Calculated properties

HSE06 hybrid DFT gives a substitutional Zn impurity at the La site in hexagonal La2O3 [P-3m1, No. 164] (charge +1, spin 1, about Cs symmetry, nucleus: O with 5 La at 2.70 to 2.78 Å and 4 O at 2.95 to 3.11 Å, with the most spin, mean of 2 alike) (remark: a lower, rearranged state exists) a p-projected spin magnetization within the atom's PAW sphere of 0.692 electrons.
HSE06 hybrid DFT gives a substitutional Ti impurity at the Hf site neighboring H in an interstitial position in HfZrO4 [Pc, No. 7] (polar orthorhombic phase, Hf and Zr in alternate (001) planes, charge -3, spin 1, about C1 symmetry, nucleus: O with 2 Zr at 2.12 to 2.19 Å, 1 Ti at 2.18 Å and 1 Hf at 2.19 Å, 2.18 Å from the atom with the most spin) a p-projected spin magnetization within the atom's PAW sphere of 0.001 electrons.